Computed values

[DFT-r2SCAN] Lu3Pd2Ga9 in Immm: average net Bader charge per Lu atom = 1.58 e, average net Bader charge per Pd atom = -0.86 e, average net Bader charge per Ga atom = -0.34 e
[r²SCAN+rVV10] CsTlAgBr6 in C2: electron density-of-states effective mass = 7.5 m_e, effective conduction band density of states (300 K) = 5.1e+20 per cm³, gap to the next-higher conduction band in the same spin channel = 0.94 eV, effective mass of holes = 23 m_e, density of states effective mass of holes = 9.7 m_e, N_V (300 K) = 7.6e+20 per cm³
[r²SCAN+rVV10] La5Ga2Te2 in Cmce: C11 = 91.7 GPa, C12 = 32.2 GPa, C13 = 31.9 GPa, C22 = 86.5 GPa, C23 = 37.4 GPa, C33 = 84.0 GPa
[DFT-r2SCAN] HfTa2Si2 in P4/mbm: G-modulus = 133 GPa, elastic modulus = 327 GPa, lateral contraction ratio ν = 0.23, density ρ = 12.2 g/cm3, bulk modulus B = 200 GPa, universal anisotropy factor A_U = 0.08
[DFT-r2SCAN] ZrZnIn in Amm2: L* = 74, color coordinate a* = 0.00, b* value = -1, CIE 1976 a,b chroma = 1
[r²SCAN+rVV10] C12H12CoN10O2 in Aea2: N 2p orbital occupancy per atom = 3.2, centre of gravity of the occupied N 2p states with respect to the top of the valence band = -4.67 eV, H 1s orbital occupancy per atom = 0.6, centre of gravity of the occupied H 1s states with respect to the top of the valence band = -7.05 eV
[DFT-r2SCAN] half-Heusler TiFeSb: net magnetization = 0.21 T, DOS spin polarization at E_F = -84 %
[r²SCAN+U] InMoO4 in C2/c: enthalpy of formation = -1.93 eV/atom
[r²SCAN+U+rVV10] ferrous iodide in C2/m: Θ_CW = -0.74 K [experiment: FeI2 (P-3m1): Curie-Weiss temperature = -23 K]
[r²SCAN+rVV10] C13H15BrNO5Re in P-1: enthalpy of formation = -0.35 eV/atom
[DFT-r2SCAN] ScVN2 in P6_3/mmc: bulk modulus B = 271 GPa
[r²SCAN+rVV10] AgAuTe2Se2 in P2/c: density of states at the Fermi level with spin-orbit coupling = 0.05 per eV per atom
[DFT-r2SCAN] K3Tl3ZrO8 in R-3m: energy separation between the two highest valence bands = 0.05 eV
[DFT-r2SCAN] Y6PtAs2S3 in C2/m: average net Bader charge per Y atom = 1.80 e, average net Bader charge per Pt atom = -2.18 e, average net Bader charge per As atom = -1.91 e, average net Bader charge per S atom = -1.59 e
[DFT-r2SCAN] Ni4PdCu in C2/m: logarithmic volume derivative of the magnetic moment = 0.97, bulk modulus B = 196 GPa
[DFT-r2SCAN] Ta2NbMo in P4/mmm: mean Bader basin volume V_Bader of Ta = 17.1 Å³, mean Bader basin volume V_Bader of Nb = 17.1 Å³, mean Bader basin volume V_Bader of Mo = 18.0 Å³
[DFT-r2SCAN] LaNi3ZnAl in P2/m: optical reflectivity R at 450 nm = 52 %, optical reflectivity R at 550 nm = 59 %, optical reflectivity R at 633 nm = 60 %, optical reflectivity R at 650 nm = 60 %
[DFT-r2SCAN] Tl3PO4 in P63: rate of change of the band gap with pressure = -86.5 meV/GPa, theoretical volume deformation potential of the band gap a_V = 1.08 eV, theoretical change in the smallest direct energy gap per unit volumetric strain = 0.76 eV, bulk modulus B = 12.5 GPa
[DFT-r2SCAN] hexagonal titanium diboride: optical reflectivity R at 450 nm = 50 %, optical reflectivity R at 550 nm = 55 %, optical reflectivity R at 633 nm = 57 %, optical reflectivity R at 650 nm = 57 %
[DFT-HSE06] K3Y2BiO6 in C2/m: theoretical band gap E_g = 4.26 eV
[r²SCAN+rVV10] RaBiO2Br in Cmcm: energy separation between the two highest valence bands = 0.47 eV
[DFT-r2SCAN] EuAuIn in Pnma: ratio of absorption cross-section to particle volume for a small sphere suspended in water at wavelengths of 400 to 700 nm = 22 μm²/μm³, ratio of absorption cross-section to particle volume for a small sphere suspended in water at wavelengths of 700 to 1350 nm = 5.7 μm²/μm³
[DFT-r2SCAN] CaRhIr2B2 in Cmmm: mean Bader basin volume V_Bader of Ca = 12.1 Å³, mean Bader basin volume V_Bader of Rh = 16.3 Å³, mean Bader basin volume V_Bader of Ir = 18.3 Å³, mean Bader basin volume V_Bader of B = 7.0 Å³
[DFT-r2SCAN] Sr2GeF8 in C2/m (remark: elastically unstable): C11 = 133 GPa, C12 = 14.9 GPa, C13 = 58.7 GPa, C22 = 115 GPa, C23 = 25.2 GPa, C33 = 129 GPa
[DFT-r2SCAN] CrFeCoGe in Imm2: free-carrier plasma frequency = 2.55 eV, rms band velocity at the Fermi level = 2.75 ×10⁵ m/s, bulk resistivity × electron mean free path = 22.2 ×10⁻¹⁶ Ω m², minimum plasma energy ħω_p = 2.01 eV, plasma frequency along the direction where it is highest = 2.81 eV, ρ × λ (best axis) = 18.6 ×10⁻¹⁶ Ω m²
[DFT-r2SCAN] Eu5Zr3S12 in P-62m: theoretical band gap E_g = 0.00 eV
[DFT-r2SCAN] La3RhIrPtSn3 in P-6: wavelength of the dip in reflectivity = 470 nm, reflectance R(λ_dip) = 45 %
[DFT-HSE06] Ag2NiCr2S6 in C2/m: theoretical minimum vertical gap between the valence and conduction bands = 1.28 eV
[DFT-r2SCAN] Zr2Ta3Ru in P6_3/mmc: ratio of absorption cross-section to particle volume for a small sphere suspended in water at wavelengths of 400 to 700 nm = 14 μm²/μm³, ratio of absorption cross-section to particle volume for a small sphere suspended in water at wavelengths of 700 to 1350 nm = 3.2 μm²/μm³
[DFT-r2SCAN] Nd2Co3Al9 in Cmcm: optical reflectivity R at 450 nm = 53 %, optical reflectivity R at 550 nm = 52 %, optical reflectivity R at 633 nm = 51 %, optical reflectivity R at 650 nm = 52 %
[r²SCAN+U] CaNiO3 in P6_3/mmc (remark: elastically unstable): C11 = 206 GPa, C12 = 71.5 GPa, C13 = 50.1 GPa, C33 = 294 GPa, C44 = -47.7 GPa
[r²SCAN+rVV10] BaAsSe2 in C2: Ba 5p orbital occupancy per atom = 6.0, centre of gravity of the occupied Ba 5p states with respect to the top of the valence band = -12.69 eV, As 4s orbital occupancy per atom = 1.8, centre of gravity of the occupied As 4s states with respect to the top of the valence band = -10.32 eV, As 4p orbital occupancy per atom = 3.1, Se 4p orbital occupancy per atom = 4.8